formula  symmetry  case  functional  remark  result  observed
bct elemental silicon  I4/mmm  uniaxial strain ε = -0.75% along [001]  r2SCAN  -  mean transverse strain 0.162 %  -
Sr2P2O7 (distrontium diphosphate)  C2/m  -  AM05  -  formation energy -2.78 eV/atom  -
RbKAuBi  P21/m  -  r²SCAN+D4  -  electron effective mass 0.49 m_e  -
Zr2NbB6  P6/mmm  -  PBEsol  -  volume 9.7 Å³/atom  -
ordered Cd0.5Hg0.25Zn0.25Se  Cm  -  PBEsol  -  volume 26.7 Å³/atom  -
ordered Hg0.2Cd0.6Zn0.2Te  R3m  -  PET-OMat-S (machine-learned potential)  without LO-TO splitting  highest zone-center phonon 171 cm-1  -
RbAgO2  Pmmm  on the lattice of KAgO2  vdW-DF-C09  -  calculated smallest direct gap 1.076 eV  -
alpha-V2O5  Pmmn  -1.5% biaxial strain in the (100) plane  r2SCAN  -  static dielectric constant 17.6  unstrained V2O5 (Pmmn): static permittivity = 13.84